Simulation summary

At the r²SCAN+rVV10 level, Au(111) with adsorbed BCl3 and no other surface species or termination layer (non-dissociative adsorption, θ = 0.86 nm⁻²) (remark: the real surface's reconstruction is left out) shows a d_min(Cl_ads···Au_surf), nonbonded of 3.34 angstrom and a largest Δd(B-Cl) on adsorption of 0.003 angstrom.